At the r²SCAN+rVV10 level, ThOs2SiC (Cmcm, orthorhombic) shows an elastic shear modulus of 95 GPa and a tensile modulus of 251 GPa. According to GW (G0W0 from r²SCAN), Cs2Li2P2Se6 (C2/m) (start: r²SCAN) has a calculated energy gap of 3.39 eV.